First-principles data

N_O in low-density a-InGaZnO4 (5.53 g/cm³), at an O site originally bonded to In at 2.13 Å, In at 2.16 Å, In at 2.22 Å, In at 2.34 Å; HISS (remark: a learned potential made the glass; not checked against measurements, and a related check on crystals missed; a single hole may be bound too weakly; one site in one model); (+/0) defect level below the bottom of the conduction band 1.52 eV; (0/-) defect level below the bottom of the conduction band 1.23 eV; (+/0) defect level above the top of the valence band 1.77 eV; (0/-) defect level above the top of the valence band 2.07 eV